Calculated properties

Crystal  System  Method  Remark  Result
Si(110):H (1 H per top Si)  etch step (*Si)SiF3 + HF(g) + NH3(g) → *SiH + NH3(g) + SiF4(g) (HF breaking the last Si-Si back bond, with NH3 as the proton's relay; once the site has reacted with 2 HF), 1.25 nm² cell  r2SCAN+rVV10  may include the relief of strain in an etched pit  change in outward dipole moment per cell after the reaction step and removal of any gaseous product, relative to the surface before the step 0.16 e Å
SiO2(101) surface in the α-cristobalite phase with a silanol number of 4.9 OH/nm² (single silanols)  etch step (*O)2Si(OH)2 + HCOOH(g) → (*O)Si(OCHO)(OH)2 + *OH (HCOOH breaking the Si-O back bond; once the site has reacted with 1 H2O), 1.63 nm² cell  r2SCAN+rVV10  -  change in the slab's outward dipole per simulation cell from the unreacted surface to the products before desorption 0.60 e Å